Calculated properties

At the hybrid DFT (HSE06) level, vacancy (CN = 4 site) neighboring Ti and Mg in HfO2 (polar phase, Δμ(O) = −4.5 eV) shows an energy depth of the first captured electron of 2.40 eV, an effective Hubbard U of the defect of 0.949 eV and a binding energy E_b of 1.98 eV.